First-principles data

| formula | space group | functional | CIELAB lightness | color coordinate a* | CIE b* | colour coordinate C* (CIELAB) |
|---|---|---|---|---|---|---|
| AgRhHf4 | P4/mmm | r²SCAN | 79 | -3 | 4 | 5 |
| Sc3Ag2Al | P4/mmm | r²SCAN | 77 | 2 | 6 | 7 |
| Ca2In6Sn | P-3m1 | r²SCAN | 86 | 2 | -1 | 2 |
| YGa6Al5 | Cmmm | r²SCAN | 93 | -1 | 0.00 | 1 |
| AgCu3Sc4 | Pmmm | r²SCAN | 67 | 9 | 8 | 12 |
| Ti2Zr | Cmcm | r²SCAN | 83 | 0.00 | 2 | 2 |
| ScLiGe | P-62m | r²SCAN | 78 | 1 | -3 | 3 |
| Sn4PtIr3Ba2 | P-4m2 | r²SCAN | 78 | -1 | 10 | 10 |
| Zr4AgS8 | R-3m | r²SCAN | 64 | -3 | 0.00 | 3 |
| In4Pt | I4/mmm | r²SCAN | 86 | -2 | 0.00 | 2 |
| Ga2Y2Te | R-3m | r²SCAN | 75 | -5 | 4 | 6 |
| Ga2Rh4NiFe | P4/mmm | r²SCAN | 81 | -1 | 0.00 | 1 |
| RuNb2Te4 | C2/m | r²SCAN | 72 | -2 | 1 | 2 |
| Au2KRbTe2 | P-3m1 | r2SCAN+rVV10 | 55 | 1 | -4 | 4 |
| Sc4Pt5Ag | P4/mmm | r²SCAN | 72 | 1 | 5 | 5 |
| LaEu2SnN | P4/mmm | r2SCAN+rVV10 | 69 | 2 | -1 | 3 |